| Formula | Case | Functional | Remark | Defect formation energy, EF set by the metal electrode, μ from the total energy of the H2 molecule [eV] |
|---|---|---|---|---|
| interstitial H in a TiN(001)/m-HfO2(010)/TiN(001) stack with an excess of 3.7 O per nm² | 2.7 Å into the electrode, measured from interface 1, 9.4×10¹³/cm² | HSE06 hybrid DFT | one site in one model; not checked against measurements | 2.31 |